Calculated properties

A surface Zn atom (bonded to 3 O, and to O of the adsorbate; 0.7 Å below the adsorbate-free surface's top heavy atom; one of 3 alike) beside reacted Si(OEt)4 (split into C6H15O3Si (on O and Zn) and C2H5O (on Zn)) on bare a-InGaZnO4 surface (at a coverage of 0.86/nm²) was studied in r²SCAN on r²SCAN+rVV10 geometries (remark: one small patch, and a learned potential made the glass; other products may be lower), where its ground-state Bader charge of Zn equals 1.34 e, its Zn Bader charge (core-hole state, incl. hole charge) equals 1.95 e and its CLS_max − CLS_min for Zn 2p3/2 over like atoms (initial state) equals 0.58 eV.